First-principles data

Within r²SCAN+rVV10, a free-standing (100) slab of cubic (Fm-3m) HfO₂ with 6 cation layers (unpassivated, symmetry enforced) (remark: not checked against measurements; keeps its phase only while its symmetry is held) is found to have a distance between cation planes 1 and 2, counting inward from the surface (average of top and bottom faces) of 2.447 Å, a distance between cation planes 2 and 3, counting inward from the surface (average of top and bottom faces) of 2.543 Å and a distance between cation planes 3 and 4, counting inward from the surface (average of top and bottom faces) of 2.511 Å.